Computed values

Q: What does HISS give for SrGa₆(101) surface (space group P4/nbm) (11.9 Å thick) (remark: doubtful: the cells may differ in a second way, such as a distortion that only some of them made, so their differences needn't come from the stated change)?
A: The WF is 3.65 eV.